* Zn₅MgS₂Se₄ (space group Cm), -0.5% strain applied along the [001] axis: hybrid DFT (HSE06) theoretical band gap 2.8 eV
* VTiS3Se (space group P3m1): DFT (LDA) theoretical band gap 0.0 eV
* MnF₂Cl₂ (space group P2/c), external pressure of 4.5 GPa: r²SCAN+rVV10 theoretical band gap 1.0 eV
* Ba3S2Te (space group P-3m1): r²SCANh theoretical band gap 2.3 eV
* wurtz-kesterite copper zinc silicon sulfide, -1% strain applied along the [100] axis: hybrid DFT (HSE06) theoretical band gap 3.1 eV; vs experimental value: unstrained Cu2ZnSiS4 (orthorhombic, wurtzite-derived, Pmn21): band gap 2.94 eV
* TiAl (space group Cm): HISS theoretical band gap 0.0 eV; vs experimental value: TiAl (phase not stated): band gap 0 eV (metallic, no gap)
* delafossite CuInO2 (space group R-3m): r²SCAN+D4+SOC theoretical band gap 0.7 eV
* MnCoRhSn (space group Pmmm): hybrid DFT (HSE06) (remark: doubtful: it relaxed to a cell whose proportions differ from the given one's by over 8%) theoretical band gap 0.0 eV
* D019 Ir₃W: optB86b-vdW theoretical band gap 0.0 eV
* Al5P4As (space group I-4m2), -2.4% uniaxial strain along [100]: hybrid DFT (HSE06) theoretical band gap 2.0 eV
* Ag2CdGeTe4 (space group I-42m): r²SCAN0 theoretical band gap 1.3 eV
* VMoCr₂N₄ (space group P3m1), (0001) biaxial strain, ε = +1.6%: r²SCAN+rVV10 theoretical band gap 0.0 eV
* Cd₄MgSe₂Te₃ (space group R3m), external pressure of 2 GPa: B3PW91 theoretical band gap 1.6 eV
* Rh₂W₃Ta (space group Cmmm): DFT (r2SCAN) theoretical band gap 0.0 eV
* TlAgSe (space group Pnma): SCAN theoretical band gap 0.8 eV
* Pd₃Ta₂ (space group Fmmm): hybrid DFT (HSE06) theoretical band gap 0.0 eV
* AgCuAl2Te4 (space group I-4), +2% biaxial strain in the (100) plane: DFT (r2SCAN) theoretical band gap 1.5 eV
* Al₂In₂AsP₃ (space group P3m1): hybrid DFT (HSE06) theoretical band gap 1.7 eV
* RuPSe (space group P21/c), +0.75% biaxial strain in the (001) plane: GLLB-SC theoretical band gap 0.5 eV
* Al2B3As3Sb2 (space group Imm2), at 16 GPa: HISS theoretical band gap 0.0 eV
* ZnPdY₂O₆ (space group R3̄): hybrid DFT (HSE06) theoretical band gap 3.4 eV
* NbTaAsSb (space group Imm2): r²SCAN+SOC theoretical band gap 0.0 eV
* Al₃GaAs₃Sb (space group P3m1), (0001) biaxial strain, ε = +1.2%: rMGGAC (remark: doubtful: the run may have ended in a false, metastable or unconverged electronic or spin state) theoretical band gap 1.0 eV
* Cu₂LiKBr₄ (space group I222): MS2 theoretical band gap 2.2 eV